DFT results

Task: estimate the r2SCAN+rVV10 result for Rb2TiTeSe2 (Cmcm).
Answer: formation energy -1.37 eV per atom

Q: What does r²SCAN give for CsRbTcF6 (P-31c)?
A: The E_hull is 53 meV atom⁻¹, the crystal binding energy relative to isolated atoms is 4.27 eV per atom and the mass per unit volume is 3.60 g/cm³.

Task: estimate the r2SCAN+rVV10 result for C9H14CdN3NaO10 (P-1).
Answer: electron effective mass in a direction tilted 2 degrees from the a axis 4.9 m₀ and conduction-band effective mass 8° off the ac-plane normal 45 m₀

Task: estimate the r²SCAN result for Zn5Al (Amm2).
Answer: bulk elastic modulus 75 GPa

Q: What does r²SCAN give for MgIn6Sn (P4/mmm)?
A: The principal EFG component V_zz at the Mg site is 0.07 ×10²¹ V/m², the η_Q(Mg) is 0.00, the size of the Mg NMR quadrupolar coupling C_Q is 0.341 MHz, the Mg NQR frequency ν_NQR (highest line) is 0.102 MHz, the principal EFG component V_zz at the Sn site is 4.16 ×10²¹ V/m² and the η_Q(Sn) is 0.00.

Q: What does r²SCAN give for Sr2MgMoO6 (C2/m)?
A: The average Bader charge of Sr is 1.64 e, the average Bader charge of Mg is 1.76 e, the average Bader charge of Mo is 2.87 e and the average Bader charge of O is -1.32 e.

Q: What does r²SCAN give for Ag2SO3 (P21/c)?
A: The electron density-of-states effective mass is 4.7 m₀, the conduction band effective density of states N_c at room temperature is 2.6e+20 per cm³, the spacing of the two lowest CBs is 0.13 eV, the hole mass is 1.9 m₀, the density-of-states mass m_d* for holes is 3.0 m₀ and the N_V (300 K) is 1.3e+20 per cm³.

Q: What does r²SCAN give for CaCoGa2 (R-3m)?
A: The 3d-projected local density of states at the Fermi level per eV per calcium atom is 0.24, the 3d-projected local density of states at the Fermi level per eV per cobalt atom is 0.60, the 4s-projected local density of states at the Fermi level per eV per gallium atom is 0.020 and the 4p-projected local density of states at the Fermi level per eV per gallium atom is 0.23.